formula, space group, theory, remark, formation energy [eV per atom], experiment
Na4AgCl5, Immm, PET-OMat-S (machine-learned potential), -, -1.68, -
LaBiAl2O6, P4/nbm, DFT (PBEsol), -, -2.77, -
Ge₂Mo₃C₃Sn₂, P3m1, WC, doubtful: it includes the strain energy of another functional's geometry, 0.48, -
C₃Si₅, P3m1, SCAN, doubtful: it includes the strain energy of another functional's geometry, 0.10, -
K₂NaAlAs₂, Ibam, r2SCAN meta-GGA, -, -0.73, -
MgZnGa₄O₈, F4̄3m, MACE-MPA-0+D3(BJ) (machine-learned potential), -, -2.19, -
ScInGaN₃, C2/m, DFT (PBE), doubtful: it includes the strain energy of another functional's geometry, -0.44, -
BaCO₃, Pnma, DFT (PBE), -, -2.25, formation enthalpy = -1218.8 kJ/mol (298 K)
Co₃Pd₂Si₁₀, C2/m, r2SCAN meta-GGA, -, -0.32, -
TaSiC₂, P6₃mc, revPBE, doubtful: it includes the strain energy of another functional's geometry, 0.09, -
PtO, P4₂/mmc, MACE-MPA-0 (machine-learned potential), doubtful: it relaxed to a cell whose proportions differ from the given one's by over 8%, -0.39, formation enthalpy = -71.2 kJ/mol (298 K)
SrB₁₂Si, P4/mmm, SevenNet-l3i5 (machine-learned potential), -, 0.00, -
SnSi5C4Ge2, P3m1, r2SCAN meta-GGA, doubtful: it includes the strain energy of another functional's geometry, 0.32, -
Si₄GeSn₃, Cm, r2SCAN meta-GGA, -, 0.20, -
Sc2InAlO6, R3, r2SCAN meta-GGA, -, -3.19, -
MgCd2Se3, Immm, DFT (PBEsol), -, -0.72, -